DFT results

| formula | case | functional | remark | Hill bulk modulus, BH [GPa] | G_VRH [GPa] |
|---|---|---|---|---|---|
| polar orthorhombic (Pca21) ZrO2 with Ce on 12.5% of the cation sites, with the dopants clustered on neighbouring sites | stress-free, Zr28Ce4O64 cell | LDA | not checked against measurements | 225 | 100 |
| monoclinic (P21/c) ZrO2 with Al on 12.5% and Ti on 6.25% of cation sites and compensating vacancies on 3.12% of O sites | fully relaxed, single Zr26Al4Ti2O62 SQS | r²SCAN+rVV10 | not checked against measurements | 181 | 74 |